Calculated properties

Task: estimate the r2SCAN+rVV10 result for CsRb2KCl4 (space group I4/mmm).
Answer: volume 30 Å3/atom

Task: estimate the r²SCAN result for Fe2Se5 (space group Cmm2).
Answer: maximum local magnetic moment 3.20 Bohr magnetons, saturation magnetization 0.00 T, absolute DOS spin polarization at EF 0.0 % and energy change from FM to the most stable non-FM ordering -444 meV per magnetic atom

Q: What does HSE06 give for AgBiS2 (space group R-3m)?
A: The computed Eg (direct) is 1.86 eV.

Q: What does GGA-PBE give for PrRu3Si2 (space group P6/mmm)?
A: The bulk modulus B is 177 GPa.